Simulation summary

With r²SCAN, we obtain for YNi2Ga2 [I4/mmm] a formation energy of -0.6 eV per atom.
With r²SCAN, we obtain for CrV2Te3Se [Cm] a formation energy of -0.6 eV per atom.
Calculations on Co2Ni2Rh [C2/m] with r²SCAN yield a formation energy of 0.0 eV per atom.
With r2SCAN+rVV10, we obtain for C14H11N3O4 [P2_1] a formation energy of -0.2 eV per atom.